Computed values

compound  symmetry  case  method  remark  result
V_O+H complex in a-GaZnO with Ga:Zn = 1:1  -  charge -1, with H bonded to Ga at 1.65 Å, Zn at 1.73 Å, and 2.62 Å from the nearest O  r²SCAN  a learned potential made the glass; this method's wavenumbers just missed their lab check  maximum harmonic vibrational wavenumber of H 1780 1/cm; Q$_B$(H) -0.48 e
quartz (SiO$_2$)  #154  Si vacancy defect, charge 0  r²SCAN  -  QTAIM charge of a single O atom 3.2 Å away from the defect centre -1.61 e; mean QTAIM charge q(O) of 2 atoms 3.4 Å from the centre of the defect -1.60 e; mean QTAIM charge q(Si) of 2 atoms 3.5 Å from the centre of the defect 3.21 e; mean QTAIM charge q(O) of 2 atoms 3.6 Å from the centre of the defect -1.62 e; QTAIM charge of a single O atom 4.0 Å away from the defect centre -1.61 e; QTAIM charge of a single O atom 4.1 Å away from the defect centre -1.61 e
non-crystalline InGaZnO$_4$ formed by cooling at 270 kelvin per picosecond  -  O atom (bonded to 3 Ga; 3.04 Å from the defect) at interstitial H (charge -1; as H on metal; nearest metals Zn at 1.6 Å, In at 2.1 Å, Ga at 2.3 Å, Ga at 2.9 Å and Ga at 3.0 Å)  r²SCAN  such values missed their lab check; a learned potential made the glass; usually not the lowest form at this charge  NQCC C_Q for ¹⁷O 4.86 MHz; asymmetry parameter η of the electric field gradient tensor 0.58
Al-doped SrTiO$_3$ perovskite with 1 Al on Ti sites and 1 interstitial hydrogen per 8 f.u.  -  lowest arrangement found, stress-free, space group P1, pseudocubic axes a ≤ b ≤ c  GGA-PBEsol  the same calculation in PBEsol on the r2SCAN+rVV10 structure missed its lab check  electronic dielectric constant along a 5.77; high-frequency relative permittivity ε$_∞$ in the b direction 5.62; high-frequency dielectric constant along c 5.87
CH$_4$* → CH$_3$* + H* on Ru(0001) precovered with 13.8 CH/nm²  -  1.02 nm² cell  harmonic transition-state theory on RPBE//rev-vdW-DF2  -  log10 k$_f$(200 °C) in s⁻¹ -15.1; log10 k$_f$(300 °C) in s⁻¹ -10.8; log10 k$_f$(400 °C) in s⁻¹ -7.7; log10 of the site-normalized backward rate constant in s⁻¹ at unit coverages, 300 °C 12.4; log10 of the reactive sticking coefficient at 300 °C, neglecting site blocking by the layer -24.6
gas-phase dissociation SiMeI2⁺ → SiMeI + I⁺  -  -  ωB97M-V//ωB97X-D3(BJ)  not checked against measurements  energy of dissociation at 0 K 5.17 eV
Mo  #229  vacancy-mediated migration of Ag, on Mo's site, paired with a vacancy of Mo  r²SCAN  not checked against measurements  barrier to long-range 3D migration 1.40 eV; peak energy of the highest impurity–vacancy exchange step, measured from the most strongly bound impurity–vacancy pair 0.62 eV; vacancy–solute binding energy, positive for attraction 0.56 eV
Si(111):H with a single H on every topmost Si atom  -  surface Si atom (bonded to 3 Si, and to F of the adsorbate; 0.1 Å below the adsorbate-free surface's top heavy atom) beside reacted XeF2 (split into Xe (with no bond to the surface), F (on Si) and HF (with H from the slab, with no bond to the surface)), coverage 0.87 per nm²  r2SCAN on r2SCAN+rVV10 geometries  other products may be lower  Bader charge on Si in the ground state 0.62 e; net Bader charge of the core-ionized silicon atom, core-hole charge included -0.40 e
a free-standing (011) film of 8 cation layers cut from polar orthorhombic (Pca21) HfO2  -  polar axis c, with 2 H2O taken up on each face per 37 Å² cell  r2SCAN on r2SCAN+rVV10 geometries  not checked against measurements  energy of the parent bulk crystal relative to the bulk monoclinic (P21/c) phase 61.7 meV per cation
3-layer stack of BN in Ab Bc Ab stacking  -  sites lettered from the bottom, anions in capitals  LDA  not checked against measurements; the LDA lacks long-range dispersion  layer-layer binding energy per vdW interface 10.31 meV Å⁻²
gaseous AlMe(NMe3)⁺  -  doublet, cation of: methyl(trimethylamine)aluminium  ωB97X-D3(BJ)  -  q$_{Hirshfeld}$(Al) 0.56 e; Hirshfeld charge on the CH₃ ligand -0.07 e; Hirshfeld charge on the trimethylamine ligand 0.51 e; net Hirshfeld spin population at the Al site 0.75; Hirshfeld spin population on the methyl ligand 0.14; Hirshfeld spin population on the trimethylamine ligand 0.1
MoO(OH)Cl$_2$(ad) → MoO$_2$Cl$_2$(ad) + H(ad) on β-Mo$_2$N(001) (Mo/N-terminated)  -  -  harmonic transition-state theory on optB88-vdW//rev-vdW-DF2  the same calculation in rev-vdW-DF2 missed its lab check on barriers  log10 k$_f$(200 °C) in s⁻¹ 2.6; log10 k$_f$(300 °C) in s⁻¹ 4.3; log10 k$_f$(400 °C) in s⁻¹ 5.6; log10 of the site-normalized backward rate constant in s⁻¹ at unit coverages, 300 °C -2.0
WSi$_2$  #139  off-center F on W's site  RPBE + defect scattering theory  not checked against measurements; only the initial slope, as a whole at.% may add far less; spin-orbit coupling would change it  isotropic average of the dilute-limit defect resistivity per at.% 65.0 μΩ cm per at.%
MoO$_2$Br$_2$ + HCHO → Mo(HCOO)(OH)Br$_2$ (addition, gas phase)  -  -  ωB97X-D3(BJ)  -  entropy change at 298 K and 1 bar from the separated reactants to the singlet activated complex of step 1 of 2 -165.1 J/(mol K); ZPE contribution to ΔH‡ referenced to infinitely separated reactants (singlet channel, step 1 of 2) 8.3 kJ/mol